Computed values

r²SCAN+D3(BJ) predicts that a P atom occupying a S lattice site (site 4 of 4) in ZnPbS2 in P3m1 (1 in 16) (remark: doubtful) has a net spin moment of the cell of 0.222 μB and a largest spin moment on one atom of 0.029 μB.
TASK predicts that La substituting for Ca (8-fold site) in Ca4IrO6 in R-3c (1 in 16) has a net spin moment of the cell of 3 μB and a largest spin moment on one atom of 0.548 μB.
TASK gives a neutral native Mo interstitial in MoW3S2Se6 in P-6m2 (36-atom cell) (remark: doubtful: the moment doesn't fit the electron count, so bands are partly filled on this k-mesh) a net spin moment of the cell of 1.46 μB and a largest spin moment on one atom of 0.717 μB.
r²SCAN+rVV10 predicts that a neutral native Ge interstitial in Ge3SiC4 in P-6m2 (32-atom cell) has a net spin moment of the cell of 1.938 μB and a largest spin moment on one atom of 0.106 μB.
r²SCAN gives Nb substituting for Si in Lu2Si2O7 in C2/m (1 in 6) a net spin moment of the cell of 1 μB.
HSE gives a neutral B interstitial in MnPd14Ag in P4/mmm (32-atom cell) (remark: doubtful) a net spin moment of the cell of 15.85 μB.
DFT-LDA gives a Cd atom occupying an Y lattice site (site 2 of 2) in ZrY2CaO6 in R3 (1 in 8) a net spin moment of the cell of 1 μB and a largest spin moment on one atom of 0.156 μB.
GGA-PBEsol gives an In atom occupying a Ni lattice site in FeNiNa2F7 weberite (1 in 4) (remark: not the ground state) a net spin moment of the cell of 25 μB and a largest spin moment on one atom of 3.919 μB.
SCAN+rVV10 gives a neutral Sb interstitial in Ga5Al2As6Sb in R3m (42-atom cell) (remark: doubtful: the moment doesn't fit the electron count, so bands are partly filled on this k-mesh) a net spin moment of the cell of 0.561 μB and a largest spin moment on one atom of 0.112 μB.
r²SCAN predicts that the neutral Ra vacancy in RaB2SnO6 in R-3 (40-atom cell) has a net spin moment of the cell of 2 μB and a largest spin moment on one atom of 0.130 μB.
AM05 gives a Mn atom occupying a Cd lattice site (next to 3 S and 1 Te) in Cd3S2Te in Cm (1 in 15) a net spin moment of the cell of 5 μB and a largest spin moment on one atom of 4.379 μB.
r²SCAN gives a Ni atom occupying a Ga lattice site (4-fold site) in monoclinic gallium oxide (1 in 12) a net spin moment of the cell of 3 μB and a largest spin moment on one atom of 1.938 μB.
optB86b-vdW gives neutral interstitial H in Al4N3P in Cmc21 (48-atom cell) a net spin moment of the cell of 1 μB and a largest spin moment on one atom of 0.180 μB.
DFT-LDA predicts that the neutral Zn vacancy in ZnMgO2 in P63mc (32-atom cell) has a net spin moment of the cell of 1.926 μB and a largest spin moment on one atom of 0.375 μB.
HSE predicts that V substituting for Ti (site 2 of 2) in Zr2Ti4CrN7 in I4/mmm (25% V) (remark: not the ground state) has a net spin moment of the cell of 4.641 μB and a largest spin moment on one atom of 2.698 μB.
PBEsol+U gives a Pt atom occupying a W lattice site in WBa2O5 in Pnma (1 in 4) a net spin moment of the cell of 2 μB and a largest spin moment on one atom of 0.667 μB.
GGA-PBEsol gives an Ir atom occupying a Fe lattice site in L12 Pd3Fe (1 in 8) (remark: doubtful) a net spin moment of the cell of 30.7 μB.
GGA-PBEsol gives a neutral Zr vacancy in Mg2ZrO4 in C2/m (42-atom cell) a net spin moment of the cell of 3.99 μB and a largest spin moment on one atom of 0.679 μB.
DFT-LDA predicts that a Sb atom occupying a Si lattice site in Sr2SiCN4 in C2/m (1 in 4) has a net spin moment of the cell of 0.996 μB and a largest spin moment on one atom of 0.207 μB.
GGA-PBEsol gives a Si atom occupying a N lattice site in ADP (H6PNO4) in I-42d (1 in 4) a net spin moment of the cell of 1 μB and a largest spin moment on one atom of 0.096 μB.
DFT-LDA gives a C atom occupying a N lattice site (site 7 of 8) in Al2GaInN4 in P3m1 (1 in 24) (remark: doubtful: the moment doesn't fit the electron count, so bands are partly filled on this k-mesh) a net spin moment of the cell of 0.750 μB and a largest spin moment on one atom of 0.364 μB.
WC predicts that a Cr atom occupying a Zn lattice site in zinc silicate-II (1 in 12) has a net spin moment of the cell of 4 μB and a largest spin moment on one atom of 3.653 μB.
r²SCAN gives Fe substituting for Si in Ag2SiS3 in Cmc21 (1 in 6) (remark: doubtful: the moment doesn't fit the electron count, so bands are partly filled on this k-mesh) a net spin moment of the cell of 4.423 μB and a largest spin moment on one atom of 3.488 μB.
GGA-PBEsol gives a Sb atom occupying a S lattice site (10-fold site) in Bi2Sr2O2S3 in C2/m (1 in 9) a net spin moment of the cell of 0.999 μB and a largest spin moment on one atom of 0.311 μB.
HSEsol predicts that a Sn atom occupying a W lattice site in inverse trirutile V2WO6 (1 in 4) has a net spin moment of the cell of 14 μB and a largest spin moment on one atom of 1.615 μB.
GGA-PBEsol gives Ta at a substitutional site in germanium in P-3m1 (1 in 36) (remark: doubtful) a net spin moment of the cell of 0.388 μB and a largest spin moment on one atom of 0.214 μB.
AM05 predicts that Sb substituting for Te (site 4 of 6) in Cd6HgSeTe6 in R3m (1 in 18) (remark: doubtful: the moment doesn't fit the electron count, so bands are partly filled on this k-mesh) has a net spin moment of the cell of 0.530 μB and a largest spin moment on one atom of 0.058 μB.
PBEsol+U predicts that a P atom occupying an O lattice site (site 1 of 5) in barium metavanadate in C222 (1 in 18) has a net spin moment of the cell of 1 μB and a largest spin moment on one atom of 0.350 μB.
r²SCAN+rVV10 gives a F atom occupying an O lattice site (next to 6 Ba) in NiBa3O4 in R-3c (1 in 16) a net spin moment of the cell of 7 μB and a largest spin moment on one atom of 1.365 μB.
MS-PBEl gives a Se atom occupying an I lattice site in Cs5Br3I2 in C2/m (1 in 6) a net spin moment of the cell of 0.999 μB and a largest spin moment on one atom of 0.512 μB.
r²SCAN gives a Ti atom occupying a Sc lattice site in AlScLu2O6 in C2/m (1 in 4) a net spin moment of the cell of 1 μB and a largest spin moment on one atom of 0.718 μB.
r²SCAN predicts that the neutral P vacancy (site 1 of 3) in In8P3As5 in R3m (48-atom cell) (remark: doubtful) has a net spin moment of the cell of 0.337 μB and a largest spin moment on one atom of 0.035 μB.